Simulation summary

DFT (LDA) gives the (11-20) surface of wurtzite HgSe (space group P63mc) (8.7 Å film) an electron affinity of 4.75 eV. MEAM (force field) gives Fe2CoNi (space group I-4m2) a volume per atom of 11.5 Å³ per atom. DFT-PBEsol gives Cl substituting for I (4-fold site) in Li4SrSe2I2 (space group P4/mmm) (1 in 8) a cell length a of 4.639 angstrom, a cell parameter along the c axis of 11.38 angstrom, a mean distance between the dopant and its 4 nearest neighbours of 3.121 angstrom and a ΔV/V (per-atom volumes) of -1.629 %. PET-OMat-S (machine-learned potential) gives Si7C (space group P-43m) a formation enthalpy of 0.16 eV per atom. DFT-PBEsol predicts that BaHfNi4Al6 (space group P6/mmm) has a cell length a of 5.268 angstrom and a cell parameter along the c axis of 7.939 angstrom. DFT-PBE gives neutral V_Nb in a sheet of NbO2 (36-atom simulation cell, biaxially strained in-plane by +1%) a height difference Δz between the highest and lowest atoms of 3.781 angstrom, a mean outward relaxation of the nearest neighbours around the defect of 0.431 angstrom and a largest host-atom relaxation distance of 1.290 angstrom. DFT-PBEsol gives ordered LiTa0.5Nb0.5O3 (space group R-3) a me* of 0.61 m₀. DFT-PBEsol gives Nb_Mo (site 1 of 2) in CaPbMo2O8 (space group I-4) (on 1 of 4 sublattice sites) a cell length a of 5.296 angstrom, a cell parameter along the c axis of 11.37 angstrom, a mean distance between the dopant and its 4 nearest neighbours of 1.866 angstrom and a ΔV/V (per-atom volumes) of -3.508 %.